DFT (PBEsol) predicts that interstitial Si diffusion in CuAu-type In0.5Ga0.5As (an ordered alloy, path: the lowest for long-range travel within one plane, charge +2) (remark: a rival form or path lies close; not checked against measurements) has a lowest principal value of the saddle's elastic dipole less the ground state's orientation average (positive if it expands the crystal) of -3.3 eV, a middle principal value of the saddle's elastic dipole less the ground state's orientation average (positive if it expands the crystal) of -1.5 eV and a highest principal value of the saddle's elastic dipole less the ground state's orientation average (positive if it expands the crystal) of 10.1 eV.

DFT (r2SCAN) predicts that an O atom (neighbours Ga at 1.92 Å (which has 5 O), In at 2.17 Å (6 O), In at 2.20 Å (5 O), In at 2.32 Å (5 O)) in amorphous In-Ga-Zn oxide (In:Ga:Zn = 3:2:1) (defect-free, quenched sample 1) (remark: not checked against measurements; a learned potential made the glass) has an initial-state O 1s binding-energy shift (relative to its element's mean in the defect-free film) of 0.04 eV.

r2SCAN+rVV10//rev-vdW-DF2 predicts that the reaction Ru(dmpd)2(g) + 14 HCOOH(g) → Ru(s) + 28 CO(g) + 25 H2(g) (dmpd: 2,4-dimethylpentadienyl) (remark: this method missed its lab check, putting depositions too far uphill) has an electronic reaction energy of 38.80 eV, a reaction free energy with each gas at 1 bar (200 °C) of 7.27 eV, a reaction free energy with each gas at 1 bar (300 °C) of 2.03 eV and a reaction free energy with each gas at 1 bar (400 °C) of -3.25 eV.

rev-vdW-DF2 + harmonic transition-state theory predicts that near-surface B migration away from the bulk at Al-terminated θ-CuAl2(001) (1.4 B nm⁻², initial state: lowest-energy site 2.15–4.3 Å deep, final state: lowest-energy site ≤ 2.15 Å deep) (remark: not checked against measurements) has a log10 of the rate constant in s⁻¹ (200 °C) of 7.2, a log10 of the rate constant in s⁻¹ (300 °C) of 8.2 and a log10 of the rate constant in s⁻¹ (400 °C) of 8.9.

r2SCAN+rVV10 gives the band of the bend of CH bonded to three Si (mixed with the antisymmetric Si-C stretch of CH bonded to three Si; 11 modes per cell) on (000-1) face of 4H-SiC with each surface carbon capped by a single hydrogen atom (A_cell = 1.0 nm²) a harmonic wavenumber (intensity-weighted mean) of 881 cm-1 and a harmonic wavenumber with D in place of H of 731 cm-1.

PBEsol on r2SCAN+rVV10 geometries gives SrTiO3 in the perovskite structure with 1 La and 1 Al substituting for Sr and Ti, respectively, per 4 f.u. (lowest arrangement found, (110) film clamped to the lattice of SrRuO3, space group P1, pseudocubic axes a ≤ b) (remark: this method missed its lab check; for one orientation of the dopants; its symmetry isn't settled) an optical permittivity along a of 5.78, an optical permittivity along b of 5.67 and an optical permittivity along c of 5.74.

rev-vdW-DF2 predicts that Ag in place of one Pd atom in the top plane of the Pd(100) surface has a height of Ag above the clean surface's top atoms of 0.20 Å, a displacement of Ag from the lattice site of 0.20 Å, a distance from Ag to the nearest Pd of 2.82 Å, a Bader charge of Ag of 0.11 e and a largest displacement of a host atom of 0.05 Å.

HISS predicts that Hg_Hf in m-HfO2 (spin magnetic moments of 1 and 0 μB in charge states -3 and -4, respectively, metastable in charge state -4) (remark: one charge is never the lowest (negative U); the host also self-traps holes; such values missed their lab check) has a vertical emission energy if radiative (hole capture at charge -4) of 3.63 eV.

HSE06 ΔSCF on r2SCAN geometries gives a Ga atom (neighbours O at 1.81, 1.81 and 1.90 Å; H at 1.59 Å; nearest metal Zn at 3.11 Å; 1.59 Å from the defect) at an O vacancy holding one H (charge +1; as H on metal; the missing O was bonded to 3 Ga; nearest metals Ga at 1.8 Å, Ga at 2.0 Å, Ga at 2.1 Å, Ga at 2.8 Å and Ga at 3.4 Å) in amorphous In-Ga-Zn oxide (In:Ga:Zn = 1:4:1) (remark: not checked against measurements; a learned potential made the glass; without the cell's charged background, about 0.2 eV higher per unit of positive charge) a core-level Ga 2p binding-energy shift (relative to its element's mean in the defect-free film) of -0.34 eV.

DD-PBE0 on HSE06 geometries gives a nearest-neighbor Sb_Si–N_i pair in Si (charge +1, spin 1/2, about Cs symmetry, nucleus: Si with 4 Si at 2.33 to 2.36 Å, 3.72 Å from the atom with the most spin, mean of 2 alike) (remark: sensitive to the k-mesh; the isotropic part lacks core polarization) an isotropic ²⁹Si hyperfine coupling a of -20.8 MHz and an axial ²⁹Si hyperfine coupling b (A∥ = a + 2b) of -3.63 MHz.

a mean-field microkinetic model on r2SCAN+rVV10//rev-vdW-DF2 (worse than guessing on published processes) predicts that thermal ALD of RuAl on Al-terminated RuAl(100) from RuCl4, then AlCl3, then H2 (doses: 10 Pa for 2 s then 100 Pa for 10 s then 100 Pa for 10 s, with 5 s purges) (remark: this model missed its lab check; growth from the precursor alone may be false; the precursor may be bound too weakly, as this method favours another spin; self-limited growth, off the film's composition; not yet steady) has a net Al growth per cycle (300 °C) of 0.00 atoms/nm² and a net Ru growth per cycle (300 °C) of 0.21 atoms/nm².

RPBE on r2SCAN geometries predicts that Au substituting for Ta in amorphous TaN (sample mean, one value per site) (remark: not checked against measurements; a learned potential made the glass) has a substitution energy (against bulk Au and bulk Ta) of 2.80 eV.